r2SCAN run on pyrochlore Sc2Si2O7 finished: CBM effective mass = 1.81 m0
r2SCAN run on MoPd2Ge3 [No. 26], (110) facet, 10.0 Å thick finished: average nearest-neighbor distance ⟨d_NN⟩ = 2.478 Å, film thickness t from the outermost nuclear positions = 9.816 Å, minimum nearest-neighbour distance = 2.438 Å
LDA run on ZrTaRu, (110) film, about 11 Å thick, with Co for the outermost Ru finished: DOS within ~0.2 eV of E_F = 0.954 states/eV per atom, highest spin magnetic moment among all atomic sites = 0.002 μ_B
PBEsol run on Cu2ZnSiS3Se [Cm], (010) surface, 14.8 Å film finished: surface energy = 0.60 J/m^2
vdW-DF2 run on Ti3Ru3Ni2Al2 [No. 38], (010) facet, 8.3 Å thick finished: DOS within ~0.2 eV of E_F = 0.732 states/eV per atom
PET-OMat-S (machine-learned potential) run on Zr2AgSe4 [No. 141], substitutional Au impurity at the Ag site (Au_{Ag}), 1 out of 4 finished: substitution energy = 0.41 eV
PBEsol run on Mg2Pd3Sn2 [No. 160], substitutional Ag impurity at the Pd site (Ag_{Pd}) (site 2 of 3), 1 out of 12 finished: substitution energy = 1.29 eV
HSE06 run on Cu5Zn2Al [I4/mmm] finished: DOS within ~0.2 eV of E_F = 0.220 states/eV per atom
PBEsol run on RbLiZnO2 [No. 119], (100) facet, 5.2 Å thick finished: CBM depth below vacuum = 2.57 eV
PBEsol run on PdNi2B [No. 63], substitutional Cl impurity at the B site (Cl_{B}), 1 out of 6 finished: DOS within ~0.4 eV of E_F = 0.824 states/eV per atom
PET-OMAD-S (machine-learned potential) run on Sc5CSe4 [No. 87], substitutional S impurity at the Se site (S_{Se}), 1 out of 12 finished: substitution energy = -0.59 eV
HSE06 run on Rb2ThPbS4 [No. 10], neutral antisite Pb on the Th sublattice (Pb_{Th}), supercell size: 32 atoms (remark: doubtful) finished: total spin moment per cell = 2 μ_B
r2SCAN run on RbSbS2 [No. 2], substitutional Bi impurity at the S site (Bi_{S}) (site 1 of 4), 1 out of 16 finished: total spin moment per cell = 1 μ_B, highest spin magnetic moment among all atomic sites = 0.450 μ_B
PBEsol run on HfNb2TiO8 [No. 5], neutral Nb vacancy (V_{Nb}), 36-atom supercell, elemental reference states finished: defect formation enthalpy ΔH_f = 0.79 eV
LDA run on Ti7Sn4 [No. 166] (remark: doubtful: it includes the strain energy of another functional's geometry) finished: ΔH_f = -0.35 eV per atom
HSEsol run on BaMg2AuSi [No. 107], (100) facet, 6.8 Å thick (remark: doubtful: it includes the strain energy of another functional's geometry) finished: surface energy = 0.98 J/m^2